Calculated properties

- single Sb adatom at a type-A step edge (square microfacet) of Cu(111): transition-state theory on r2SCAN+rVV10 (remark: this method missed its lab check on barriers; the prefactor is assumed, and may be tenfold off; only a scale, as the barrier is under 3 kT) rate constant k(400 °C) per path for descent of the step by the exchange mechanism 1.5e+11 s⁻¹
- isolated Ir adatom at an Ru-alloyed A-type step edge on Ir(111) (Ru in alternate edge sites): transition-state theory on RPBE with PBEsol's prefactor (remark: the same calculation in r2SCAN+rVV10 missed its lab check on barriers; the added element's arrangement is assumed; the prefactor is assumed, and may be tenfold off) rate constant k(25 °C) per path for descent of the step by the exchange mechanism 5.8e+06 s⁻¹, rate constant k(250 °C) per path for descent of the step by the exchange mechanism 1.6e+09 s⁻¹
- single Al adatom at a close-packed step of fcc Co(100): transition-state theory on r2SCAN+rVV10 with RPBE's prefactor (remark: this method missed its lab check on barriers; the prefactor is assumed, and may be tenfold off) rate constant k(25 °C) per path for descent of the step by the exchange mechanism 41 s⁻¹, rate constant k(100 °C) per path for descent of the step by the exchange mechanism 7000 s⁻¹, rate constant k(250 °C) per path for descent of the step by the exchange mechanism 2.5e+06 s⁻¹, rate constant k(400 °C) per path for descent of the step by the exchange mechanism 6.3e+07 s⁻¹
- single Ag adatom at a close-packed step of V(110): transition-state theory on PBEsol (remark: the same calculation in r2SCAN+rVV10 missed its lab check on barriers; the prefactor is assumed, and may be tenfold off) rate constant k(25 °C) per path for descent of the step by the exchange mechanism 48 s⁻¹, rate constant k(100 °C) per path for descent of the step by the exchange mechanism 5900 s⁻¹, rate constant k(250 °C) per path for descent of the step by the exchange mechanism 1.4e+06 s⁻¹, rate constant k(400 °C) per path for descent of the step by the exchange mechanism 3e+07 s⁻¹
- isolated Rh adatom at an Sn-alloyed A-type step edge on Rh(111) (Sn in alternate edge sites): transition-state theory on PBEsol (remark: the same calculation in r2SCAN+rVV10 missed its lab check on barriers; the added element's arrangement is assumed; the prefactor is assumed, and may be tenfold off) rate constant k(25 °C) per path for descent of the step by the exchange mechanism 6.6e+09 s⁻¹, rate constant k(100 °C) per path for descent of the step by the exchange mechanism 2.4e+10 s⁻¹, rate constant k(250 °C) per path for descent of the step by the exchange mechanism 1e+11 s⁻¹